DFT results

compound; symmetry; system; method; remark; result; expt.
Fe3Ge; Pm-3m; +1.6% biaxial strain in the (001) plane, other dimensions held; SevenNet-l3i5 (machine-learned potential); -; lowest ω_opt(Γ) (< 0 if imaginary) 118.0 1/cm; -
Hg4ZnSe2Te3; R3m; -; GAM; -; lowest ω_opt(Γ) (< 0 if imaginary) 15.83 1/cm; -
RbAgAu2Se2; C2/m; -; PET-OMat-S (machine-learned potential); -; lowest ω_opt(Γ) (< 0 if imaginary) 30.07 1/cm; -
CoAu3; P4/mmm; -; HSE06 hybrid DFT; not the ground state; lowest ω_opt(Γ) (< 0 if imaginary) 52.94 1/cm; -
K2SnBrI3; Immm; -; PET-OMat-S (machine-learned potential); -; lowest ω_opt(Γ) (< 0 if imaginary) -48.59 1/cm; -
BaSr2SnC; P4/mmm; -; MACE-MPA-0 (machine-learned potential); doubtful: it relaxed to a cell whose proportions differ from the given one's by over 8%; lowest ω_opt(Γ) (< 0 if imaginary) -44.51 1/cm; -
MgLaScCd; F-43m; +2% uniaxial deformation along [100]; r2SCAN meta-GGA; -; lowest ω_opt(Γ) (< 0 if imaginary) 92.85 1/cm; -
antifluorite dilithium oxide; -; -; DFT (PBEsol); -; "lowest ω_opt(Γ) (< 0 if imaginary) 450.6 1/cm; isotropic average of the lattice thermal conductivity tensor at room temperature 20.76 W/(m·K); direction-averaged lattice contribution to the thermal conductivity at room temperature with every element isotopically pure 21.45 W/(m·K)"; -
NiCuP2; P-3m1; -; HSE06 hybrid DFT; -; lowest ω_opt(Γ) (< 0 if imaginary) 73.92 1/cm; -
LaTaC2; R-3m; -; HSE06 hybrid DFT; -; lowest ω_opt(Γ) (< 0 if imaginary) 99.50 1/cm; -
scheelite-type barium tungsten oxide; I4_1/a; under an applied pressure of 1.5 GPa; r2SCAN meta-GGA; -; "lowest ω_opt(Γ) (< 0 if imaginary) 61.58 1/cm; orientationally averaged electronic relative permittivity εr,∞ 3.322; long-wavelength refractive index n∞ averaged over polarisation directions 1.823; birefringence Δn (ne − no) 0.001"; BaWO4 (tetragonal, I41/a) at ambient pressure: refractive index 1.84 (at 1064 nm)
CuAl3As2Se2; P-4m2; -; r2SCAN meta-GGA; -; "lowest ω_opt(Γ) (< 0 if imaginary) 61.30 1/cm; orientationally averaged electronic relative permittivity εr,∞ 7.587; long-wavelength refractive index n∞ averaged over polarisation directions 2.755"; -
Ti2WNi; Fm-3m; +0.5% uniaxial deformation along [001]; r2SCAN meta-GGA; -; lowest ω_opt(Γ) (< 0 if imaginary) 191.6 1/cm; -
AgCuCdSiTe4; I-4; ε_biax = +2% in the (110) plane, all other strains zero; DFT (PBEsol); -; lowest ω_opt(Γ) (< 0 if imaginary) 36.75 1/cm; -
AgAlTe2 (silver aluminum ditelluride); P-4m2; -; DFT (PBEsol); -; lowest ω_opt(Γ) (< 0 if imaginary) 39.30 1/cm; -
NaCaLaF6; P3; -; HISS; -; lowest ω_opt(Γ) (< 0 if imaginary) 94.84 1/cm; -
CaCdOSe; P6_3mc; -; MACE-MPA-0+D3(BJ) (machine-learned potential); -; lowest ω_opt(Γ) (< 0 if imaginary) 42.28 1/cm; -
NiGe; P4/nmm; -4.5% biaxial strain in the (110) plane; HSE06 hybrid DFT; -; lowest ω_opt(Γ) (< 0 if imaginary) 104.2 1/cm; -
Nb4GaSi; I422; lattice fixed to that of Zr4GaSi; DFT (PBEsol); -; lowest ω_opt(Γ) (< 0 if imaginary) 89.27 1/cm; -
LiNbPtHg; F-43m; -; DFT-LDA; -; lowest ω_opt(Γ) (< 0 if imaginary) 152.7 1/cm; -
LaInSe2; Pmn21; -; DFT (PBEsol); -; "lowest ω_opt(Γ) (< 0 if imaginary) 42.36 1/cm; orientationally averaged electronic relative permittivity εr,∞ 13.33; long-wavelength refractive index n∞ averaged over polarisation directions 3.650"; -
LaLi5F8; I-4m2; -; SevenNet-l3i5 (machine-learned potential); -; lowest ω_opt(Γ) (< 0 if imaginary) -53.78 1/cm; -
ZrNbW2Ge2; P4mm; -; PET-OMAD-S (machine-learned potential); -; lowest ω_opt(Γ) (< 0 if imaginary) 89.31 1/cm; -
Cs2TlCl3; Immm; -; HSE06 hybrid DFT; -; lowest ω_opt(Γ) (< 0 if imaginary) -47.29 1/cm; -